Calculated properties

Task: estimate the RPBE + harmonic transition-state theory on rescaled rev-vdW-DF2 geometries and vibrations result for inward chlorine diffusion at TiSi2(111) (C54 phase, Si-terminated) (axes a < b < c, 1.5 Cl atoms/nm², from its most stable site on the surface to that 2.15 to 4.3 Å deep) (remark: not checked against measurements; the clean surface is partly reconstructed; the saddle leads to a state with a displaced host atom).
Answer: log10 of the rate constant in s⁻¹ (200 °C) -42.7, log10 of the rate constant in s⁻¹ (300 °C) -33.2 and log10 of the rate constant in s⁻¹ (400 °C) -26.4

Task: estimate the DD-r²SCAN result for the O-H pair (O_N–H_i) in GaN (net spin 1 μB at charge +1 and 0 μB at charge 0, in a metastable form at charge +1) (remark: one charge is never the lowest (negative U); the pair isn't bound at some charges; such values missed their lab check).
Answer: emission width at 0 K (electron capture at charge +1) 0.59 eV

Q: What does ωB97M-V/SMD//B3LYP-D4 give for the first TS for cleaving the Si-N bond of Si(NH2)2(OH)-NHSiH3 (silicon nitride cluster) with aqueous F⁻ (1 further explicit water, etchant at 1 mol/L, associative path; at this point: Si-F forms)?
A: The Si-N Wiberg bond order (bond to the leaving group) is 0.73, the intrinsic atomic orbital charge on the central Si is 1.77 e, the intrinsic atomic orbital charge on the leaving N is -1.19 e and the Si-F Wiberg bond order (forming bond) is 0.22.

Task: estimate the optB88-vdW//rev-vdW-DF2 result for the reaction Ru(C6H6)(tmm)* → Ru(CH2C(CH)CH2)(C6H6)* + H* on Ru(0001) precovered with 10.1 O per nm² (1.59 nm² cell, tmm: trimethylenemethane) (remark: the same calculation in rev-vdW-DF2 missed its lab check on clean surfaces' barriers).
Answer: activation barrier from the adsorbed reactant 1.14 eV and energy of the transition state less that on the clean surface, both relative to the gas 0.91 eV

Q: What does RPBE//rev-vdW-DF2 give for the reaction HCOOH* → HCO* + OH* on Ir(211) precovered with 1.6 hfac per nm² (1.82 nm² cell, hfac: hexafluoroacetylacetonate) (remark: the barrier may be too high, as the path starts above the reactants' lowest state)?
A: The activation barrier from the adsorbed reactant is 1.24 eV and the reverse activation barrier from the separately adsorbed products is 1.74 eV.

Task: estimate the TASK result for O_i near the a-HfO2/a-InGa3Zn2O8 interface (5.9 Å into the amorphous InGa3Zn2O8 from interface 1, bonded to 1 Ga + 1 O + 1 Zn at charge 0, bonded to 3 Ga at charge -2) (remark: one site in one model; shallow levels aren't counted; includes a wider rearrangement of the stack; its depth differs with its charge).
Answer: stable charge with the Fermi level at the VBM of amorphous InGa3Zn2O8 0.00 e and stable charge with the Fermi level at the CBM of amorphous InGa3Zn2O8 -2 e

Q: What does rev-vdW-DF2 give for the band of the symmetric Mo-O stretch of O bonded to Mo and W (one mode per cell) at the reacting site after the step MoO2Cl2 → MoO2Cl* + Cl* on bare monoclinic WO3(001) (1.1 nm² cell) (remark: not checked against measurements; the product may have lower forms)?
A: The infrared intensity (per cell, field normal to the surface) is 150 km/mol.

Q: What does rev-vdW-DF2 give for the band of the bend of SiH bonded to three Si (4 modes per cell) beside the reacting site before the step SiHCl3(g) → SiHCl2* + Cl* (at two neighbouring top atoms (bare Si and bare Si)) on H/Si(111) (H-capped everywhere but the reacting site) (1.2 nm² cell) (remark: not checked against measurements)?
A: The infrared intensity (per cell, field normal to the surface) is 0.0 km/mol.

Q: What does DFT (LDA) give for polar orthorhombic (Pca21) HfO2 with La on 6.25% of the cation sites, compensating vacancies on 1.56% of the O sites and uncompensated vacancies on 3.12% of the O sites (stress-free, one quasi-random Hf30La2O61 cell, uniform polarization reversal through the tetragonal structure) (remark: not checked against measurements; an electronic state is unsure; the tetragonal structure is distorted)?
A: The switching barrier is 85.5 meV per formula unit and the energy of the reversed state relative to the start, with the dopants left in place is 59.9 meV per formula unit.

Q: What does DFT (LDA) give for monoclinic P21/c Hf0.75Zr0.25O2 doped with 3.12% Ge on the cation sites (stress-free, one quasi-random Hf23Zr8GeO64 cell) (remark: not checked against measurements)?
A: The mean optical permittivity is 5.06.

Q: What does DFT-HSE06 give for Mn on Si's site in Si2N2O (Cmc21) (charge 0, spin 3/2, about C1 symmetry)?
A: The net spin on all the Mn atoms is 2.85 electrons, the net spin on all the N atoms is 0.00 electrons, the net spin on all the O atoms is 0.09 electrons and the net spin on all the Si atoms is 0.06 electrons.

Q: What does r²SCAN-D4/SMD//B3LYP-D4 give for the aqueous reaction of HF with B(OH)2-OSi(OH)3 (a model cluster for borosilicate glass) that breaks the B–O bond (1 further explicit water, etchant at 1 mol/L, associative path) (remark: this method missed its lab check)?
A: The Gibbs energy of the third intermediate relative to the separated reactants (adduct, 25 °C) is 34.7 kJ/mol and the Gibbs energy of the product complex relative to the separated reactants (25 °C) is 8.1 kJ/mol.

Task: estimate the r²SCAN+rVV10 result for a shorted capacitor of tetragonal (P4mm) PbZr0.5Ti0.5O3 (001) between Cu(001) electrodes (16 cation planes thick, ending in (Zr,Ti)O2 below and PbO above, ordered alloy, fcc Cu strained to fit the film, single domain, polarized toward the top interface) (remark: not checked against measurements).
Answer: out-of-plane electric field in the film (negative if it opposes the polarization) -1.5 MV/cm

Q: What does r²SCAN with HSE06 band edges give for B replacing Se in ZnSe (remark: a further charge may be stable)?
A: The highest stable charge is 3 e.

Q: What does rev-vdW-DF2//r²SCAN+rVV10 give for the reaction O-H* + HfCl4 → O-HfCl3* + HCl (first ligand exchange) on chlorinated α-Al2O3(0001) carrying 5.1 terminal Cl and 5.1 μ-OH groups per nm² (1.37 nm² cell) (remark: r2SCAN+rVV10 missed its lab check on barriers; includes a rearrangement after desorption)?
A: The overall barrier (largest rise from any state to a later one, desorption included) is 1.91 eV.

Q: What does HISS give for Cr replacing Ti in rutile (TiO2) (net spin 2 μB at charge 0 and 3 μB at charge -1) (remark: depends on the cell's size; such values missed their lab check)?
A: The relaxation energy (charge 0, from the geometry of charge -1) is 1.01 eV, the Huang Rhys factor (charge 0, from the geometry of charge -1) is 21, the effective phonon energy (charge 0, along the 0/-1 configuration coordinate) is 41 meV, the relaxation energy (charge -1, from the geometry of charge 0) is 1.28 eV, the Huang Rhys factor (charge -1, from the geometry of charge 0) is 27 and the effective phonon energy (charge -1, along the 0/-1 configuration coordinate) is 41 meV.